With HSEsol, we obtain for the (001) surface of SnF₃ (space group #225) (film thickness 8.7 Å) an IP of 8.87 eV.

With HSE, we obtain for neutral P on the In site (site 2 of 4) in ordered In₀.₅Ga₀.₅P₀.₂₅As₀.₇₅ (space group #6) (32-site supercell) a calculated electronic gap between occupied and empty levels of 0.000 eV.

Calculations on Fe substituting for Co in Co₂AlSi₂ (space group #164) (1-in-18 replacement) with optB86b-vdW (remark: doubtful: it includes the strain energy of another functional's geometry) yield a substitution energy E_sub of 0.46 eV.

With r²SCAN+SOC, we obtain for the (112̄0) surface of Hf₂InN (space group #160) (film thickness 9.6 Å) a calculated VBM–CBM gap of 0.00 eV.

With M05, we obtain for Bi₃SbS₂Te₄ (space group #6) a calculated largest spacing between adjacent energy levels near the Fermi level of 1.667 eV and a calculated electronic gap between occupied and empty levels of 1.667 eV.

Calculations on VWAsP (space group Pmn21) with r²SCAN yield a calculated VBM–CBM gap of 0.00 eV.

Calculations on Ba₄BiTeO (space group #11) with GGA-PBEsol yield a DOS near EF (about ±0.4 eV) of 0.691 states/eV per atom.

With GGA-PBEsol, we obtain for Ti8Ta6Al (space group R-3) a ΔHf of 0.01 eV per atom.

Calculations on hexagonal Ti₃Sn with GGA-PBEsol yield a DOS near EF (about ±0.4 eV) of 1.200 states/eV per atom.

Calculations on N substituting for O (next to 1 Ge, 1 Hf and 1 Sn) in HfSnGe₂O₈ (space group #12) (1-in-24 replacement) with DFT-LDA yield a cell spin magnetic moment of 1 μ_B and a maximum site-projected spin moment of 0.500 μ_B.

Calculations on a film, in (100) orientation, of RuRh₄Pt₄ (thickness: approx. 8 Å, indexing: ordered cell, substitution: Pd for outermost Pt) with HSE yield a WF of 4.31 eV.

With HSE, we obtain for ZrSi₂C₃ (space group #8) a V/N of 12.0 Å^3/atom.

With HSE, we obtain for ordered In₀.₂Al₀.₈As₀.₆Sb₀.₄ (space group #5) a calculated lowest direct band-gap energy E_dir of 1.961 eV.

Calculations on Pb substituting for Pt in Y₈Pt₃PSe₄ (space group #166) (1-in-6 replacement) with r²SCAN yield a DOS near EF (about ±0.4 eV) of 0.572 states/eV per atom.

Calculations on a neutral vacancy on the Y sublattice in YHfNi₂Al₄ (space group #38) (vs. pure elements, 32 atoms/cell) with HSE (remark: doubtful: it includes the strain energy of another functional's geometry) yield a defect formation enthalpy ΔHf of 3.62 eV.

Calculations on a sheet of IrSnS4 (space group P2/m) (2 layers) with rVV10 yield an IP of 5.82 eV.